First-principles data

formula; case; functional; remark; result
amorphous HfO₂ with 6.7 OH per nm² on which Mo(cht)(CO)₃ has adsorbed as Mo(cht)(CO)₂* with release of CO; reaction Mo(cht)(CO)2* + H2 → MoH(cht)(CO)2* + H* (with that H on an atom that held the fragment, with further changes of bonds), A = 1.19 nm², P = 10 Pa; transition-state theory on r²SCAN+rVV10; "not checked against measurements; one patch of a glass that a learned potential made; other bonds change too; the precursor's own reaction is doubtful; the product can fall back, so it assumes a further step that takes 1 s; the reference surface relaxed to a lower form; the saddle may be that of another motion; the surface rearranged as it relaxed; with estimated vibrations"; "log₁₀ of the net reaction rate per surface site (s⁻¹) at 150 °C, side reactions ignored -17.8; log₁₀ of the net reaction rate per surface site (s⁻¹) at 250 °C, side reactions ignored -16.4; log₁₀ of the net reaction rate per surface site (s⁻¹) at 350 °C, side reactions ignored -15.5; log₁₀ of the net reaction rate per surface site (s⁻¹) at 450 °C, side reactions ignored -14.8"
α-cristobalite SiO₂(101) surface with 4.9 Cl atoms per nm²; reaction MoCl5 → MoCl4* + Cl* (opening one of the surface's Si-O bonds), A = 1.63 nm², P = 10 Pa; transition-state theory on r²SCAN+rVV10; "this method missed its lab check on sticking probabilities; a lower path may exist; the product can fall back, so it assumes a further step that takes 1 s; with estimated vibrations"; "log₁₀ of the net reaction rate per surface site (s⁻¹) at 150 °C, side reactions ignored -35.8; log₁₀ of the net reaction rate per surface site (s⁻¹) at 250 °C, side reactions ignored -29.2; log₁₀ of the net reaction rate per surface site (s⁻¹) at 350 °C, side reactions ignored -25.3; log₁₀ of the net reaction rate per surface site (s⁻¹) at 450 °C, side reactions ignored -23.4"
θ-TaN(0001), with a full layer of NH in the places of the next N; reaction N-H* + MoO2Cl2 → N-MoO2Cl* + HCl, 0.89 nm² cell, gas at 10 Pa; transition-state theory on r²SCAN+rVV10; "this method missed its lab check on sticking probabilities; a structure isn't fully relaxed; crowded by its periodic images; its electronic state is in doubt; the adsorbed molecule is an ion; with estimated vibrations"; "log₁₀ of the net reaction rate per surface site (s⁻¹) at 150 °C, side reactions ignored -2.1; log₁₀ of the net reaction rate per surface site (s⁻¹) at 250 °C, side reactions ignored -1.8; log₁₀ of the net reaction rate per surface site (s⁻¹) at 350 °C, side reactions ignored -1.5; log₁₀ of the net reaction rate per surface site (s⁻¹) at 450 °C, side reactions ignored -1.4"
clean Ru(0001) surface; "reaction C8H17S* + H2 → OctSH + H* at a full inhibitor layer of 1-octanethiol (bound by OctSH → C8H17S* + ½ H2; 5.7 per nm²), A = 1.57 nm², P = 10 Pa"; transition-state theory on rev-vdW-DF2//r²SCAN+rVV10; "r2SCAN+rVV10 missed its lab check on layers' densities and losses; a lower path may exist; the loss may only thin the layer"; "log₁₀ of the net reaction rate per surface site (s⁻¹) at 150 °C, side reactions ignored -22.0; log₁₀ of the net reaction rate per surface site (s⁻¹) at 250 °C, side reactions ignored -16.0; log₁₀ of the net reaction rate per surface site (s⁻¹) at 350 °C, side reactions ignored -11.9; log₁₀ of the net reaction rate per surface site (s⁻¹) at 450 °C, side reactions ignored -8.9"
clean TiN(100) surface; "reaction [C8H17O3P]H* + Ru(EtCp)2 → [C8H17O3P]Ru(EtCp)* + EtCpH (Ru(EtCp)2 = bis(ethylcyclopentadienyl)ruthenium) at a full inhibitor layer of octylphosphonic acid (bound by OctPO3H2 → PC8H18O3* + ½ H2; 5.0 per nm²), A = 1.78 nm², P = 10 Pa"; transition-state theory on rev-vdW-DF2//r²SCAN+rVV10; "not checked against measurements; from a constrained structure, not a true saddle; its electronic state is in doubt; the final products' energy is unknown; with estimated vibrations"; "log₁₀ of the net reaction rate per surface site (s⁻¹) at 150 °C, side reactions ignored -95.2; log₁₀ of the net reaction rate per surface site (s⁻¹) at 250 °C, side reactions ignored -77.2; log₁₀ of the net reaction rate per surface site (s⁻¹) at 350 °C, side reactions ignored -64.9"
bare Cu(111); "reaction [C3H7O]* + HfCp(NMe2)3 → NMe2* + [C3H7O]Hf(C5H5)(NMe2)2 (HfCp(NMe2)3 = (cyclopentadienyl)tris(dimethylamido)hafnium) at a full inhibitor layer of isopropanol (bound by iPrOH → C3H7O* + ½ H2; 3.4 per nm²), less one molecule per cell,, 1.48 nm² cell, gas at 10 Pa"; transition-state theory on optB88-vdW//r²SCAN+rVV10; "not checked against measurements; a lower path may exist; with estimated vibrations"; "log₁₀ of the net reaction rate per surface site (s⁻¹) at 150 °C, side reactions ignored -11.3; log₁₀ of the net reaction rate per surface site (s⁻¹) at 250 °C, side reactions ignored -10.1; log₁₀ of the net reaction rate per surface site (s⁻¹) at 350 °C, side reactions ignored -9.4"
wurtzite-phase ZnO(0001) hydroxylated to a coverage of 5.6 bridge-bonded OH per nm²; "reaction Ru(tmm)(CO)3 → RuC7H6O3* (in which the surface's O-H bond parts; Ru(tmm)(CO)3 = tricarbonyl(trimethylenemethane)ruthenium) at a full inhibitor layer of (dimethylamino)trimethylsilane (bound by SiMe3(NMe2) + H* → SiC3H9* + C2H7N; 2.8 per nm²), A = 1.44 nm², P = 10 Pa"; transition-state theory on HSE06-D3(BJ)//r²SCAN+rVV10; "not checked against measurements; the polar slab has an unscreened field; the product can fall back, so it assumes a further step that takes 1 s; with estimated vibrations"; "log₁₀ of the net reaction rate per surface site (s⁻¹) at 150 °C, side reactions ignored -27.8; log₁₀ of the net reaction rate per surface site (s⁻¹) at 250 °C, side reactions ignored -25.4; log₁₀ of the net reaction rate per surface site (s⁻¹) at 350 °C, side reactions ignored -23.8"
clean Pt(111) surface; "reaction C4H9S* → C4H9* + S* at a full inhibitor layer of butanethiol (bound by BuSH → C4H9S* + ½ H2; 5.4 per nm²), lateral cell area: 1.67 nm²"; transition-state theory on optB88-vdW//r²SCAN+rVV10; "r2SCAN+rVV10 missed its lab check on layers' densities and losses; the loss may only thin the layer; the product can fall back, so it assumes a further step that takes 1 s; the products may lie far above their lowest places; the reference surface relaxed to a lower form; with estimated vibrations"; "log₁₀ of the net reaction rate per surface site (s⁻¹) at 150 °C, side reactions ignored -0.8; log₁₀ of the net reaction rate per surface site (s⁻¹) at 250 °C, side reactions ignored -0.7; log₁₀ of the net reaction rate per surface site (s⁻¹) at 350 °C, side reactions ignored -0.7; log₁₀ of the net reaction rate per surface site (s⁻¹) at 450 °C, side reactions ignored -0.7"
amorphous Si3N4 with 4.3 NH2 and 4.3 NH per nm²; "reaction APTES → SiC9H23NO3* (in which the surface's N-Si bond parts; APTES = (3-aminopropyl)triethoxysilane), 1.16 nm² cell, gas at 10 Pa"; transition-state theory on HSE06-D3(BJ)//r²SCAN+rVV10; "r2SCAN+rVV10 missed its lab check on sticking probabilities; crowded by its periodic images; its edge-sharing tetrahedra may be unusually reactive; one patch of a glass that a learned potential made; other bonds change too; the product can fall back, so it assumes a further step that takes 1 s; the slab has a lower form"; "log₁₀ of the net reaction rate per surface site (s⁻¹) at 350 °C, side reactions ignored -4.3; log₁₀ of the net reaction rate per surface site (s⁻¹) at 450 °C, side reactions ignored -5.8"
(2×1) oxygen-covered W(110) surface (½ ML in threefold sites); reaction RuO4 → RuO3* + O*, A = 1.13 nm², P = 10 Pa; transition-state theory on optB88-vdW//r²SCAN+rVV10; "r2SCAN+rVV10 missed its lab check on sticking probabilities; a bond of the adsorbed molecule is much longer than in the gas; a higher saddle may lie on the way; a lower path may exist; includes a rearrangement of the surface; other bonds change too; the product can fall back, so it assumes a further step that takes 1 s"; "log₁₀ of the net reaction rate per surface site (s⁻¹) at 150 °C, side reactions ignored -0.5; log₁₀ of the net reaction rate per surface site (s⁻¹) at 250 °C, side reactions ignored -0.4; log₁₀ of the net reaction rate per surface site (s⁻¹) at 350 °C, side reactions ignored -0.3; log₁₀ of the net reaction rate per surface site (s⁻¹) at 450 °C, side reactions ignored -0.2"
(2×1)-reconstructed Si₀.₅Ge₀.₅(100) with each dimer atom capped by one H; reaction Si-H* + MoCl5 → Si-MoCl4* + HCl, A = 1.22 nm², P = 10 Pa; transition-state theory on HSE06-D3(BJ)//r²SCAN+rVV10; "r2SCAN+rVV10 missed its lab check on sticking probabilities; one random arrangement of the alloy; with estimated vibrations"; "log₁₀ of the net reaction rate per surface site (s⁻¹) at 150 °C, side reactions ignored 4.1; log₁₀ of the net reaction rate per surface site (s⁻¹) at 250 °C, side reactions ignored 3.6; log₁₀ of the net reaction rate per surface site (s⁻¹) at 350 °C, side reactions ignored 3.1; log₁₀ of the net reaction rate per surface site (s⁻¹) at 450 °C, side reactions ignored 2.7"
Si(100)-2×1 fully covered by H–Si–Si–NH₂ dimers with the same orientation along the row; "reaction [C4H9S]* + Hf(NMe2)4 → NMe2* + [C4H9S]Hf(NMe2)3 (Hf(NMe2)4 = tetrakis(dimethylamido)hafnium) at a full inhibitor layer of butanethiol (bound by BuSH + NH2* → C4H9S* + NH3; 3.4 per nm²), less one molecule per cell,, A = 1.18 nm², P = 10 Pa"; transition-state theory on HSE06-D3(BJ)//r²SCAN+rVV10; "not checked against measurements; from a constrained structure, not a true saddle; the separated products may be too high; with estimated vibrations"; "log₁₀ of the net reaction rate per surface site (s⁻¹) at 150 °C, side reactions ignored -8.8; log₁₀ of the net reaction rate per surface site (s⁻¹) at 250 °C, side reactions ignored -8.4; log₁₀ of the net reaction rate per surface site (s⁻¹) at 350 °C, side reactions ignored -8.1"
Ge(100)-(2×1):H with one H per dimer atom; reaction Ge-H* + MoO2Cl2 → Ge-Cl* + MoHO2Cl, A = 1.28 nm², P = 10 Pa; transition-state theory on optB88-vdW//r²SCAN+rVV10; r2SCAN+rVV10 missed its lab check on sticking probabilities; "log₁₀ of the net reaction rate per surface site (s⁻¹) at 150 °C, side reactions ignored -4.0; log₁₀ of the net reaction rate per surface site (s⁻¹) at 250 °C, side reactions ignored -3.3; log₁₀ of the net reaction rate per surface site (s⁻¹) at 350 °C, side reactions ignored -2.8; log₁₀ of the net reaction rate per surface site (s⁻¹) at 450 °C, side reactions ignored -2.4"
amorphous WO3 with 4.1 OH per nm² (a model of tungsten's native oxide), carrying the product of O-H* + RuCp2 → O-Ru(C5H5)* + CpH; reaction Ru(C5H5)* + H2 → RuH(C5H5)* + H* (with that H on an atom that held the fragment), A = 1.46 nm², P = 10 Pa; transition-state theory on rev-vdW-DF2//r²SCAN+rVV10; "not checked against measurements; one patch of a glass that a learned potential made; the path was followed in a higher electronic state; the precursor's own reaction is doubtful; the product can fall back, so it assumes a further step that takes 1 s"; "log₁₀ of the net reaction rate per surface site (s⁻¹) at 150 °C, side reactions ignored -21.6; log₁₀ of the net reaction rate per surface site (s⁻¹) at 250 °C, side reactions ignored -19.5; log₁₀ of the net reaction rate per surface site (s⁻¹) at 350 °C, side reactions ignored -18.0; log₁₀ of the net reaction rate per surface site (s⁻¹) at 450 °C, side reactions ignored -17.0"
a-MoO₃ with 4.1 OH/nm² (Mo native oxide model); "reaction [C2H3O2]* + MoO2Cl2 → Cl* + [C2H3O2]MoO2Cl* at a full inhibitor layer of acetic acid (bound by AcOH + OH* → C2H3O2* + H2O; 4.1 per nm²), less one molecule per cell,, A = 1.46 nm², P = 10 Pa"; transition-state theory on rev-vdW-DF2//r²SCAN+rVV10; "not checked against measurements; a structure isn't fully relaxed; from a constrained structure, not a true saddle; one patch of a glass that a learned potential made; the product can fall back, so it assumes a further step that takes 1 s; the reference layer relaxed to a lower form; with estimated vibrations"; "log₁₀ of the net reaction rate per surface site (s⁻¹) at 250 °C, side reactions ignored -8.0; log₁₀ of the net reaction rate per surface site (s⁻¹) at 400 °C, side reactions ignored -9.4; log₁₀ of the net reaction rate per surface site (s⁻¹) at 550 °C, side reactions ignored -10.2"
amorphous Al₂O₃ with 7.2 OH per 100 Å² of surface; "reaction [C2H3O2]* + Mo(PhEt)2 → [C2H3O2]Mo(PhEt)* + PhEt (Mo(PhEt)2 = bis(ethylbenzene)molybdenum) at a full inhibitor layer of acetic acid (bound by AcOH + OH* → C2H3O2* + H2O; 5.4 per nm²), less one molecule per cell,, A = 1.11 nm², P = 10 Pa"; transition-state theory on optB88-vdW//r²SCAN+rVV10; "not checked against measurements; a higher saddle may lie on the way; an unconfirmed saddle; one patch of a glass that a learned potential made; the reference layer relaxed to a lower form; the slab has a lower form; with estimated vibrations"; "log₁₀ of the net reaction rate per surface site (s⁻¹) at 150 °C, side reactions ignored -8.1; log₁₀ of the net reaction rate per surface site (s⁻¹) at 250 °C, side reactions ignored -6.8"
OH-terminated wz-CoO(0001), 5.7 bridge-bonded OH per nm², a model for cobalt's native oxide; "reaction C3H9OSi* + H2 → C3H10OSi + H* at a full inhibitor layer of (dimethylamino)trimethylsilane (bound by SiMe3(NMe2) + H* → SiC3H9* + C2H7N; 2.8 per nm²), A = 1.40 nm², P = 10 Pa"; transition-state theory on HSE06-D3(BJ)//r²SCAN+rVV10; r2SCAN+rVV10 missed its lab check on layers' densities and losses; "log₁₀ of the net reaction rate per surface site (s⁻¹) at 150 °C, side reactions ignored -12.1; log₁₀ of the net reaction rate per surface site (s⁻¹) at 250 °C, side reactions ignored -8.1; log₁₀ of the net reaction rate per surface site (s⁻¹) at 350 °C, side reactions ignored -5.4; log₁₀ of the net reaction rate per surface site (s⁻¹) at 450 °C, side reactions ignored -3.6"
clean Mo(110) surface; "reaction Al(iBu)3 → Al(iBu)2* + iBu* (Al(iBu)3 = triisobutylaluminium) at a full inhibitor layer of aniline (bound by aniline → C6H6N* + ½ H2; 2.6 per nm²), A = 1.54 nm², P = 10 Pa"; transition-state theory on optB88-vdW//r²SCAN+rVV10; "not checked against measurements; from a constrained structure, not a true saddle; the final products' energy is unknown; with estimated vibrations"; "log₁₀ of the net reaction rate per surface site (s⁻¹) at 150 °C, side reactions ignored -35.8; log₁₀ of the net reaction rate per surface site (s⁻¹) at 250 °C, side reactions ignored -29.6; log₁₀ of the net reaction rate per surface site (s⁻¹) at 350 °C, side reactions ignored -25.4"